Computed values

1. TiZr₃Sb₂ (No. 71): r2SCAN Ti spin moment magnitude (with SOC) 0.82 μB
2. C₃H₅N₂O₄PZn (No. 14): r²SCAN+rVV10 calculated E_gap 5.02 eV
3. Ga₂Zn₂Ag₄Mg (No. 12): r2SCAN Ga 4p electron count per atom (filled states) 2.9, E_F-referenced center of mass of the occupied Ga 4p partial DOS -3.69 eV
4. In₆MgCa (No. 123): r2SCAN zz component of the Ca electric-field-gradient tensor in its principal axis system 0.19 ×10²¹ V/m², quadrupole asymmetry parameter for calcium 0.00, size of the Ca NMR quadrupolar coupling C_Q 0.186 MHz, max. NQR freq. (Ca) 0.040 MHz, zz component of the Mg electric-field-gradient tensor in its principal axis system -0.41 ×10²¹ V/m², quadrupole asymmetry parameter for magnesium 0.00
5. Re₄ThP₂ (No. 65): r2SCAN partial DOS of Th 6d states at E_F per eV and Th atom 0.28, partial DOS of Th 5f states at E_F per eV and Th atom 0.18, partial DOS of Re 5d states at E_F per eV and Re atom 0.30, partial DOS of P 3p states at E_F per eV and P atom 0.035
6. NiCuS₂ (No. 36): HSE06 calculated E_gap 0.42 eV
7. Y3Pt4Sn4 (Immm): r2SCAN mean interband ε″ (800–2500 nm) 30
8. Au2ZnSb (R-3m): r2SCAN colour parameter L* 91, a* coordinate in CIELAB color space 0.00, b* 1, metric chroma C*_ab 1